DFT results

ordered SbBr₂.₅Cl₀.₅ [P1]
functional: DD-RSH-CAM with spin-orbit coupling
calculated DD-RSH-CAM direct–fundamental gap difference Eg,dir − Eg: 0.00 eV

Mg₂N₄SiTh [P3₁21]
functional: DD-RSH-CAM with spin-orbit coupling
calculated DD-RSH-CAM direct–fundamental gap difference Eg,dir − Eg: 0.03 eV

AgAlSeTe [I2₁2₁2₁]
functional: DD-RSH-CAM with spin-orbit coupling
calculated DD-RSH-CAM direct–fundamental gap difference Eg,dir − Eg: 0.00 eV

alpha-AlNaO₂ [R3̄m]
functional: DD-RSH-CAM
calculated DD-RSH-CAM direct–fundamental gap difference Eg,dir − Eg: 0.00 eV

KO₆SrTaTi [F4̄3m]
functional: DD-RSH-CAM with spin-orbit coupling
calculated DD-RSH-CAM direct–fundamental gap difference Eg,dir − Eg: 0.00 eV

TiRuTe [F-43m]
functional: DD-RSH-CAM with spin-orbit coupling
calculated DD-RSH-CAM direct–fundamental gap difference Eg,dir − Eg: 0.20 eV

NaO₃V [Cc]
functional: DD-RSH-CAM
calculated DD-RSH-CAM direct–fundamental gap difference Eg,dir − Eg: 0.00 eV

Ag₂CuO₄P [P1]
functional: DD-RSH-CAM with spin-orbit coupling
calculated DD-RSH-CAM direct–fundamental gap difference Eg,dir − Eg: 0.56 eV

AlBe₂CuTe₄ [I4̄2m]
functional: DD-RSH-CAM with spin-orbit coupling
calculated DD-RSH-CAM direct–fundamental gap difference Eg,dir − Eg: 0.11 eV

BCdLiS₃ [Cc]
functional: DD-RSH-CAM with spin-orbit coupling
calculated DD-RSH-CAM direct–fundamental gap difference Eg,dir − Eg: 0.15 eV

delafossite CuAlO2 [R-3m]
functional: DD-RSH-CAM with spin-orbit coupling
calculated DD-RSH-CAM direct–fundamental gap difference Eg,dir − Eg: 0.89 eV

CsZnVO₄·H₂O [P1]
functional: DD-RSH-CAM with spin-orbit coupling
calculated DD-RSH-CAM direct–fundamental gap difference Eg,dir − Eg: 0.06 eV

Cs₃F₆Sb [R3]
functional: DD-RSH-CAM with spin-orbit coupling
calculated DD-RSH-CAM direct–fundamental gap difference Eg,dir − Eg: 0.12 eV

Zn2HfSnN4 [Pc]
functional: DD-RSH-CAM with spin-orbit coupling
calculated DD-RSH-CAM direct–fundamental gap difference Eg,dir − Eg: 0.40 eV

Al₂CsCuTe₄ [Ama2]
functional: DD-RSH-CAM with spin-orbit coupling
calculated DD-RSH-CAM direct–fundamental gap difference Eg,dir − Eg: 0.00 eV

AlNaTe₂ [I4/mcm]
functional: DD-RSH-CAM with spin-orbit coupling
calculated DD-RSH-CAM direct–fundamental gap difference Eg,dir − Eg: 0.10 eV

CdO₂ [P4₂/mnm]
functional: DD-RSH-CAM with spin-orbit coupling
calculated DD-RSH-CAM direct–fundamental gap difference Eg,dir − Eg: 0.08 eV

MgB4 [Pnma]
functional: DD-RSH-CAM
calculated DD-RSH-CAM direct–fundamental gap difference Eg,dir − Eg: 0.39 eV

rhombohedral BaO₃Ti
functional: DD-RSH-CAM with spin-orbit coupling
calculated DD-RSH-CAM direct–fundamental gap difference Eg,dir − Eg: 0.33 eV

rutile GeO2 [P42/mnm]
functional: DD-RSH-CAM with spin-orbit coupling
calculated DD-RSH-CAM direct–fundamental gap difference Eg,dir − Eg: 0.00 eV

MgGa2GeN4 [Pmn21]
functional: DD-RSH-CAM with spin-orbit coupling
calculated DD-RSH-CAM direct–fundamental gap difference Eg,dir − Eg: 0.00 eV

ordered SrSnV₂W₀.₅Mo₀.₅O₁₁ [P1]
functional: DD-RSH-CAM with spin-orbit coupling
calculated DD-RSH-CAM direct–fundamental gap difference Eg,dir − Eg: 0.08 eV

Ga3AsSe2 [P3m1]
functional: DD-RSH-CAM with spin-orbit coupling
calculated DD-RSH-CAM direct–fundamental gap difference Eg,dir − Eg: 0.00 eV

Cs₂O₃Se [P3̄m1]
functional: DD-RSH-CAM with spin-orbit coupling
calculated DD-RSH-CAM direct–fundamental gap difference Eg,dir − Eg: 0.08 eV